DFT results

Q: What does r2SCAN+rVV10 give for a single layer of NbOI2-type NbOI2 (at +4% biaxial strain, uniform polarization reversal at fixed lattice, at the transition state) (remark: not checked against measurements)?
A: The shortest Nb-O distance (Nb with 6 neighbors) is 1.78 Å, the longest Nb-O distance (Nb with 6 neighbors) is 2.27 Å, the shortest Nb-I distance (Nb with 6 neighbors) is 2.78 Å and the longest Nb-I distance (Nb with 6 neighbors) is 2.93 Å.